DFT results

When adsorbed BH2 on Rh(111) with preadsorbed B at 23.8 atoms/nm² (1.01 nm² cell) is calculated with r2SCAN+rVV10//rev-vdW-DF2 (remark: the same calculation in rev-vdW-DF2 missed its lab check on clean surfaces; the surface itself rearranges; the layer rearranges into a lower form than its reference; an adsorbed state may be short-lived; the layer has a lower arrangement that the search missed; the slab's lower magnetic state isn't used), the formation energy relative to BH3(g) and H2(g) is -1.45 eV and the ΔE_ads relative to the clean surface (positive = weaker adsorption) is 1.08 eV.
We ran r2SCAN on NbN [Fm-3m] (in tension along [111], other stresses relaxed) (remark: in r2SCAN the structure is unstable, or nearly so, even before it's strained) and found that its true axial stress σ_t under 45% tensile strain is 99.4 GPa, its true axial stress σ_t under 47.5% tensile strain is 100.8 GPa, its true axial stress σ_t under 50% tensile strain is 101.4 GPa, its true axial stress σ_t under 52.5% tensile strain is 101.4 GPa, its true axial stress σ_t under 55% tensile strain is 101.1 GPa and its true axial stress σ_t under 57.5% tensile strain is 100.2 GPa.